1. MoReSi2 (molybdenum rhenium silicide) (P2_1, no. 4), (210) surface: DFT-r2SCAN E_surf 2.52 J/m²
2. KTeO3(114) surface (I4, no. 79): DFT-r2SCAN E_surf 0.36 J/m²
3. Th4TiGe4MoN14(22-1) surface (Cm, no. 8): DFT-r2SCAN E_surf 1.42 J/m²
4. Co2Si (Pnma), (001) surface: DFT-r2SCAN E_surf 2.21 J/m²
5. KCu3S2 (potassium copper sulfide) (P-3m1, no. 164), (0001) surface: r2SCAN+rVV10 (remark: may be polar) E_surf 0.75 J/m²
6. Pt2Te (platinum telluride) (Cmcm, no. 63), (010) surface: r2SCAN+D4 E_surf 0.25 J/m²
7. LaSeS(201) surface (Pnma, no. 62): DFT-r2SCAN E_surf 0.49 J/m²
8. MoTc intermetallic (P-3m1, no. 164), (10-10) surface: r2SCAN+rVV10 E_surf 3.29 J/m²
9. Ga3OBr5(111) surface (P-1, no. 2): r2SCAN+rVV10 E_surf 0.18 J/m²
10. ordered CdSe1.5S0.5(010) surface (P2_1, no. 4): DFT-r2SCAN E_surf 0.31 J/m²
11. TaV3B6 (tantalum vanadium boride) (Amm2, no. 38), (110) surface: DFT-r2SCAN E_surf 2.89 J/m²
12. ZnInPTe(10-17) surface (R3m, no. 160): DFT-r2SCAN E_surf 0.71 J/m²
13. ordered La2Hf0.5Ti0.5NbO3N3(001) surface (P1, no. 1): DFT-r2SCAN E_surf 1.48 J/m²
14. CaLuTaN3 (C2/m), (10-1) surface: DFT-r2SCAN E_surf 1.16 J/m²
15. Na3CuSn2Ge2 (Pmmn), (110) surface: DFT-r2SCAN (remark: may be polar) E_surf 0.32 J/m²
16. HfSn2S4 (hafnium tin sulfide) (C2/m, no. 12), (10-1) surface: r2SCAN+rVV10 E_surf 0.19 J/m²